Formula; Symmetry; Theory; Remark; Ba2ZrTiO6–Sr2ZrTiO6 mixing energy (P4/mmm endmembers as reference) [meV atom⁻¹]
orthorhombic Ba1 O6 Sr1 Ti1 Zr1; Pmmm; MACE-MPA-0+D3(BJ) (machine-learned potential); doubtful: the cell and its end members may not have kept one structure; 2.575